Pt2HfO6 (Pmn21) by r2SCAN => largest eigenvalue of κ_lat (r2SCAN, phonon BTE, T = 300 K) 45.44 W/(m·K), r2SCAN-calculated κph/CLTE at T = 300 K 7.71 MW/m